Ga7AlSe6S2 in P3m1, Bi substituting for S (next to 3 Ga), 1 in 6 / HSE06+D3(BJ) / theoretical largest energy gap near the Fermi level 1.153 eV / theoretical gap between the highest occupied and lowest unoccupied levels 0.000 eV
TiPdGe in F-43m, neutral Pd vacancy, 48-atom cell / M06-SX / theoretical largest energy gap near the Fermi level 0.520 eV / theoretical gap between the highest occupied and lowest unoccupied levels 0.520 eV
CaBiO2I in No. 63, F substituting for O (F_{O}), sublattice concentration 1/12 / HSE06 / theoretical largest energy gap near the Fermi level 3.016 eV / theoretical gap between the highest occupied and lowest unoccupied levels 0.000 eV
Cs2NiCl5 in No. 107, neutral vacant Cl site (Va_{Cl}) (site 1 of 2), 32-site supercell / HSE06 (remark: doubtful) / theoretical largest energy gap near the Fermi level 1.016 eV